[GGA-PBEsol] CoCr8 (space group I4/mmm, #139): lowest optical phonon at the zone centre (negative if imaginary) = 158.6 cm⁻¹
[PET-OMat-S (machine-learned potential)] Ta3S4 (space group P63/m): lowest optical phonon at the zone centre (negative if imaginary) = 70.48 cm⁻¹
[GGA-PBEsol] Ca2PtO4 (space group Pbam): lowest optical phonon at the zone centre (negative if imaginary) = 95.36 cm⁻¹
[MEAM (force field)] Co2Pt7 (space group Fmmm, #69): lowest optical phonon at the zone centre (negative if imaginary) = 103.3 cm⁻¹
[GGA-PBEsol] La2OS2 (space group Cmc21, #36): lowest optical phonon at the zone centre (negative if imaginary) = 76.34 cm⁻¹
[r²SCAN] GeLaMn2Si (space group I4mm, #107) (remark: doubtful): lowest optical phonon at the zone centre (negative if imaginary) = 127.4 cm⁻¹
[GGA-PBEsol] Hf6NO (space group R-3): lowest optical phonon at the zone centre (negative if imaginary) = 90.16 cm⁻¹
[PET-OMat-S (machine-learned potential)] V3Cr5 (space group P4/mmm): lowest optical phonon at the zone centre (negative if imaginary) = 78.17 cm⁻¹
[GGA-PBEsol] AgIr3Sc4 (space group R-3m, #166): lowest optical phonon at the zone centre (negative if imaginary) = 83.08 cm⁻¹
[GGA-PBEsol] BaCoO8V2 (space group P-3, #147) (remark: doubtful): lowest optical phonon at the zone centre (negative if imaginary) = 75.72 cm⁻¹
[GGA-PBEsol] AlInN4Sc2 (space group P4/mmm, #123): lowest optical phonon at the zone centre (negative if imaginary) = -48.20 cm⁻¹
[GGA-PBEsol] MgTi2Pt2 (space group P4/mbm): lowest optical phonon at the zone centre (negative if imaginary) = 69.94 cm⁻¹